Calculations on ScGaO3 [P6_3cm] with MPB, on r2SCAN with the gap of HSE06 yield a smallest centre-to-centre separation of a waveguide pair at λ = 450 nm of 832 nm.
Calculations on cubic strontium stannate with MPB, on r2SCAN with the gap of HSE06 yield a smallest centre-to-centre separation of a waveguide pair at λ = 450 nm of 914 nm.